## second transition state in the aqueous cleavage of the Si-C bond of Si(OH)2F-CH3 (a cluster model of a low-k organosilicate) by OH⁻, 3 further explicit waters, etchant at 1 mol/L, associative path; at this point: Si-C breaks and 2 H transfers
B3LYP-D4/C-PCM results
interatomic distance r(Si-C) for the bond to the departing group: 2.718 Å
abs(ν_imag): 347 cm^-1

## Co on W's site beside an adatom of H in free-standing monolayer 2H-WS2
rev-vdW-DF2 results
remark: not checked against measurements
formation energy when neutral (from hcp Co, H2 gas and bcc W): 3.48 eV

## amorphous InGaZnO4 of low density (5.24 g/cm³), O atom (bonded to 2 In and 1 Ga; 3.50 Å from the defect) at an O vacancy (charge 0; the missing O was bonded to 3 In and 1 Zn; nearest metals In at 1.5 Å, In at 2.0 Å, Zn at 2.8 Å, In at 2.8 Å and In at 3.3 Å)
LAK on r2SCAN geometries results
remark: such values missed their lab check; a learned potential made the glass
¹⁷O quadrupole coupling constant (C_Q): 4.86 MHz

## Si(100)-(2×1):H,NH2 with one of each on every dimer and all NH2 along the same edge of the row, surface N atom (bonded to 2 H and Si, and to Al of the adsorbate; donating an H bond to N; 0.1 Å below the adsorbate-free surface's top heavy atom) beside intact adsorbed AlMe2Cl, θ = 0.85 nm⁻²
r2SCAN+rVV10 results
minimum bond distance r_min(N–H): 1.02 Å
distance from N to its farthest bonded H neighbor: 1.03 Å
bonded N–Si distance: 1.84 Å
substrate–adsorbate bond distance d(N–Al): 2.01 Å
hydrogen-bond distance from the donated H to the N acceptor: 2.19 Å

## amorphous SiO2 on rutile SnO2(101), O atom (bonded to 1 Si at 1.62 Å and 1 Sn at 1.95 Å with an angle of 131°; 0.6 Å into the amorphous SiO2 from the interface) in a stack
HSE06 ΔSCF results
remark: atoms' shifts narrowly missed their lab check; one small model of the interface; includes this model's interface dipole
core-level O 1s binding-energy shift (relative to the mean line inside the rutile SnO2): -0.24 eV

## hafnium(IV) oxide (HfO2) (Pca21), point defect Ru(Hf), under the most favourable growth conditions for the dopant, Δμ_Ru = 0 eV and Δμ_Hf = -7.76 eV relative to the elemental phases
r2SCAN with HSE06 band edges results
remark: not converged with the cell's size; not checked against measurements
formation energy (charge +4, Fermi level at VBM): -1.92 eV

## a rearranged form of amorphous SiO2 with F, after replacing 0.7 O per nm² by 2 F each, 1.45 nm² cell
r2SCAN+rVV10 results
remark: from a provisional projection; one patch of a glass that a learned potential made
ICOHP(F-Si), mean for added F bonded to 1 Si: -9.12 eV
ICOBI-derived mean bond order of F–Si bonds formed by added F having 1 Si in the first coordination shell: 0.68

## gaseous In(NMe2)⁻, doublet, anion of: (dimethylamido)indium
ωB97X-D3(BJ) results
remark: more diffuse functions might bind the anion more
zero-point energy: 2.171 eV

## reaction cyclo[C(CHC)CHCHCHCH]* → CHCHCHC(CH)CHC* on Ru(0001) precovered with 3.9 O per nm², slab cell with a surface area of 1.02 nm²
optB88-vdW//rev-vdW-DF2 results
remark: not checked against measurements; the layer rearranges into a higher form than its reference, and a lower one may exist
reaction energy with each species adsorbed separately: 0.70 eV

## a-InGaZnO (In:Ga:Zn = 1:3:2), O atom (of a hydroxyl; neighbours Ga at 1.92 Å (which has 5 O), In at 2.18 Å (5 O); H at 0.980 Å; 0.98 Å from the defect) at interstitial H (charge +1; as a hydroxyl; nearest metals Ga at 2.5 Å, In at 2.6 Å, Zn at 2.7 Å, Ga at 2.9 Å and Ga at 3.3 Å)
r²SCAN results
remark: such values missed their lab check; a learned potential made the glass
¹⁷O quadrupole coupling constant (C_Q): 6.71 MHz
EFG asymmetry parameter η: 0.79

## Cl-adsorbed Ag(100) (θ = 12.0 Cl/nm², initially adsorbate-free surface), removal of one surface atom as Ag(g), 1.33 nm² slab cell
RPBE//r2SCAN+rVV10 results
remark: not checked against measurements; a rebuilt layer, which a real surface needn't reach; an upper bound
E_rem, lowest value among the sites found, any ligands sourced from the surface: 1.90 eV

## m-phase Hf0.5Zr0.5O2 (P21/c) with a germanium content of 6.25% of all cations, 0% biaxial strain relative to the polar phase's (111) plane, lowest-energy orientation for this phase, one Hf15Zr15Ge2O64 SQS cell
r2SCAN+rVV10 results
remark: the monoclinic phase is strongly distorted
average transverse effective charge Z*_T of Ge: 4.43 e
average transverse effective charge Z*_T of Hf: 5.21 e
average transverse effective charge Z*_T of Zr: 5.31 e
average transverse effective charge Z*_T of O: -2.60 e

## molybdenum (Mo) (Im-3m), freestanding 0.18 nm thick membrane with (111) surface orientation, made, 2-atomic-layer-thick film
r²SCAN results
remark: not checked against measurements; magnetic here, unlike the bulk, perhaps spuriously
per-atom excess energy E_exc vs. bulk (0 K): 3.376 eV atom⁻¹
(E − E_bulk)/A at 0 K (A the nominal surface area): 3.14 J m⁻²

## substitutional Ni on the Al sublattice at the Σ7 (321)/[-111] STGB in CsCl-type NiAl, 1 antisite/0.92 nm²
RPBE results
remark: not checked against measurements
minimum segregation energy over all sites, relative to a substitutional site in bulk NiAl (negative if bound): -0.46 eV

## gas-phase dissociative ionization e⁻ + InMe(SMe) → InMe⁺ + SMe + 2 e⁻
CCSD(T)//ωB97X-D3(BJ) results
remark: not checked against measurements
thermodynamic threshold (T = 0 K): 8.94 eV

## a-In-Ga-Zn-O (In:Ga:Zn = 2:1:3) containing an H_i defect, 162-atom cell, configuration 4
HSE results
remark: a learned potential made the glass; not checked against measurements; the RPA puts such levels lower in energy; the trap may ionise in a larger cell
CTL (+1/-1) depth from the CBM, most stable site at each charge: -0.73 eV